DFT-r2SCAN predicts that Sr2UCdO6 [Fm-3m] has a formation enthalpy of -2.84 eV/atom.

DFT-r2SCAN predicts that CaAg2SnSe4 [I-42m] has a formation enthalpy of -0.74 eV/atom.

MACE-MPA-0 (machine-learned potential) gives BaZn2Si [R3m] a formation enthalpy of -0.19 eV/atom.

OFR2 gives Co4Ni3Ag [P2/m] (remark: doubtful: it includes the strain energy of another functional's geometry) a formation enthalpy of 0.17 eV/atom.

MACE-MPA-0 (machine-learned potential) predicts that Ti3N [P6322] has a formation enthalpy of -0.99 eV/atom.

r2SCAN+D3(BJ) predicts that C6H10Cl4N4Sn [P-1] has a formation enthalpy of -0.29 eV/atom.

DFT-r2SCAN predicts that Rh4Ir2In2BC [I4/mmm] has a formation enthalpy of -0.23 eV/atom.

RPA@r2SCAN predicts that BaPtIrSi2 [I-4m2] has a formation enthalpy of -0.74 eV/atom.

AM05 predicts that Ni5In2Sn [I4/mmm] (remark: doubtful: it includes the strain energy of another functional's geometry) has a formation enthalpy of -0.03 eV/atom.

AM05 gives YZnIn [C2/m] (remark: doubtful: it includes the strain energy of another functional's geometry) a formation enthalpy of -0.48 eV/atom.

DFT-HSE06 predicts that Hf4CoGa [P4/mcc] has a formation enthalpy of -0.24 eV/atom.

DFT-r2SCAN gives rhombohedral LaNiO3 a formation enthalpy of -2.50 eV/atom.

rev-vdW-DF2 predicts that ordered Hf0.5Zr0.25Ti0.25Se2 [C2/m] has a formation enthalpy of -1.28 eV/atom.

PET-MAD-S 1.6 (machine-learned potential) gives La4Zn2In [R-3m] a formation enthalpy of -0.31 eV/atom.

DFT-HSE06 gives Ti2CoNiSi2 [R3m] a formation enthalpy of -0.30 eV/atom.

DFT (LDA) gives VMo3SSe7 [Pm] (remark: doubtful: it includes the strain energy of another functional's geometry) a formation enthalpy of -0.75 eV/atom.

MS-PBEl gives V6AlSn [P-3] (remark: doubtful: it includes the strain energy of another functional's geometry) a formation enthalpy of -0.14 eV/atom.

mBEEF gives ordered NiGe0.5Si0.5 [P4/nmm] a formation enthalpy of -0.33 eV/atom.

DFT-r2SCAN gives VZr2NbO8 [Cmm2] a formation enthalpy of -3.26 eV/atom.

r2SCAN+rVV10 predicts that CoNi4Si10 [C2/m] (remark: doubtful: it includes the strain energy of another functional's geometry) has a formation enthalpy of -0.41 eV/atom.

DFT-PBEsol predicts that Co4Pd4PtRu4 [I4/m] has a formation enthalpy of 0.15 eV/atom.

DFT-PBEsol predicts that ScRh4Ga3 [R-3m] has a formation enthalpy of -0.86 eV/atom.

PET-OMat-S (machine-learned potential) gives FeZn2InN [P4/mmm] (remark: not the ground state) a formation enthalpy of 0.31 eV/atom.

r2SCAN+SOC predicts that Ag3Cu3Ga2 [Pmmm] has a formation enthalpy of 0.04 eV/atom.